{"formula": "low-density amorphous form of SiO2", "case": "one H2 molecule", "xc": "PBE0-D3(BJ) on r2SCAN+rVV10 geometries", "remark": "not checked against measurements; the glass is a bond-switching model; in some cells the top is approximate, as no saddle converged, or one of the path's saddles is unconfirmed, so the barrier may be too low", "permeation energy barrier ΔE_perm (top of the easiest pathway through the glass, with the free gas as zero), median value for 5 cells [eV]": -0.08, "median of E_TS − E_min for diffusion over 5 cells (TS: highest point of the easiest path through the glass, min: lowest-energy site) [eV]": 0.06}